DFT results

[PBE+D3] La2AgCuSb4 in P-4m2, neutral Cu vacancy, 32-atom cell: density of states within about 0.4 eV of the Fermi energy = 0.330 states/eV per atom
[PBE+D3(BJ)] WS₂ in #194, sheet, 4L: direction-averaged hole mass mh (harmonic mean) = 0.630 m_e
[PBE] Li₃MgAg₄ in #229: formation energy per atom = -0.23 eV/atom
[PBEsol] MgCuSb in #119, neutral Cu-on-Sb antisite, biaxially strained by -1.5% in the (001) plane, supercell of 24 atoms, pure-element chemical potentials: defect formation energy = 1.61 eV
[PBE] ordered Sc₀.₅Ga₀.₂₅Al₀.₂₅N (110) in #123, 4.3 Å thick film: ionization potential (IP) = 3.66 eV
[LDA] Hf₃TaNb₂N₆ in #156: density of states within about 0.4 eV of the Fermi energy = 0.301 states/eV per atom
[PBE+D3(BJ)] CdSiAs2, (11-20) film, about 8 Å thick (on the ordered crystal's own axes), with Sb for the outermost As: ionization potential (IP) = 4.68 eV
[WC] Si (110) in #206, 9.3-Å-thick slab passivated with hydrogen: electron affinity (EA) = 3.94 eV
[PBEsol] TaNbO₅ in #12: density = 6.094 g/cm³, average nearest-neighbour interatomic distance = 1.926 Å, unit-cell parameter a = 7.678 Å, unit cell dimension b = 7.716 Å, lattice constant c = 6.800 Å, conventional unit-cell parameter β = 106.8 deg
[r²SCAN] In₇P₂As₅ in #160: formation energy per atom = -0.38 eV/atom
[PET-OMAD-S (machine-learned potential)] WGeSi (100) in #12, 8.3 Å thick film: E_surf = 2.12 J m-2
[revPBE+D3] ordered AlTe₀.₅Se₀.₅, sheet (remark: doubtful): electron affinity (EA) = 3.44 eV
[PW91] Co, (0001) film, ≈12-Å-thick layer: theoretical VBM–CBM gap = 0.00 eV
[LDA] Mg₁₀CdPb (101̄0) in #189, 4.8 Å thick film (remark: doubtful: it includes the strain energy of another functional's geometry): E_surf = 0.92 J m-2
[PBEsol] fluorite-type Al₂Cu (110) in #225, 12.2 Å thick film: E_surf = 1.43 J m-2
[LDA] SnSi3 in P3m1, (11-20) surface, 4.1 Å film, hydrogen-capped: theoretical minimum direct band gap = 2.929 eV
[SevenNet-l3i5 (machine-learned potential)] ordered PdGe₀.₅Si₀.₅ in #31: K0 = 137 GPa
[HSE06@PBE] CsBrF₄ in #12: theoretical widest band gap in the vicinity of the Fermi level = 5.024 eV, theoretical gap between the highest occupied and lowest unoccupied levels = 5.024 eV
[vdW-DF-cx] tetragonal HfO₂ (100), 3.6 Å thick film (remark: doubtful: it includes the strain energy of another functional's geometry): E_surf = 1.27 J m-2
[PBEsol] ordered Cd₀.₂₅Hg₀.₇₅Se₀.₂₅Te₀.₇₅ in #25, neutral interstitial Cd, 32-site supercell: largest displacement magnitude among host-lattice atoms = 3.067 Å
[MACE-MPA-0+D3(BJ) (machine-learned potential)] GdScO3 in Pnma, (001) surface, 5.4 Å film: E_surf = 1.66 J m-2
[PBEsol+D3] zinc-blende CdTe in F-43m, (110) surface, 18.4 Å film: E_surf = 0.42 J m-2
[PET-OMat-S (machine-learned potential)] Janus SnSSe in P3m1 (remark: doubtful: it includes the strain energy of another functional's geometry): formation energy per atom = -0.33 eV/atom
[GFN1-xTB (tight binding)] GeSi3 in P3m1, As substituting for Ge, 25% As: theoretical widest band gap in the vicinity of the Fermi level = 0.457 eV, theoretical gap between the highest occupied and lowest unoccupied levels = 0.000 eV